Calculated properties

r2SCAN+U run on orthorhombic strontium copper palladium oxide (Sr7Cu24PdO32) (space group Cmm2) finished: shear modulus = 44 GPa, Young's modulus = 113 GPa
PBE0 run on monoclinic neodymium tantalum oxide (NdTaO4) (space group P21/c) (remark: 4f moments left out) finished: net magnetic moment = 0.0 μB per atom
r2SCAN meta-GGA run on Co2NiBe3 (space group P-3m1) (remark: the magnetic order is undecided) finished: largest atomic moment = 0.26 μB, magnetisation = 0.00 T, size of the spin polarisation at Fermi level = 0.00 %, lead of parallel spins over the best other order = -1 meV per magnetic atom
r2SCAN meta-GGA run on cubic molybdenum zinc phosphide (Mo6ZnP) (space group Pm-3), (211) slab finished: surface energy = 2.6 J/m²
r2SCAN meta-GGA run on Gd3YO6 (space group R-3), (21-31) surface finished: surface energy = 1.2 J/m²
r2SCAN meta-GGA run on Cu15O8 (space group R-3m) finished: density = 6.14 g/cm³, energy above competing phases = 51 meV/atom, cohesive energy = 4.01 eV/atom, states at Fermi level = 0.43 per eV per atom
r2SCAN meta-GGA run on Ti3Os5Ge2 (space group I4/m), (120) surface finished: work function = 4.6 eV
r2SCAN meta-GGA run on BaSr3Mn2Ti2O12 (space group Pmmm) finished: density = 5.70 g/cm³, cohesive energy = 5.88 eV/atom
HSE06 hybrid DFT run on orthorhombic Ga2GeO5 (space group Pnma) finished: calculated band gap = 4.4 eV
r2SCAN meta-GGA run on tetragonal zirconium tantalum silicide (ZrTaSi) (space group I4/mmm), (001) slab finished: work function = 3.0 eV
r2SCAN meta-GGA run on tetragonal cesium potassium iridium silicide (Cs3KIrSi22) (space group P42/mmc) finished: volume = 21 Å³ per atom
r2SCAN meta-GGA run on tetragonal lithium calcium oxide (Li4CaO) (space group P4/nmm), (110) slab finished: surface energy = 0.5 J/m²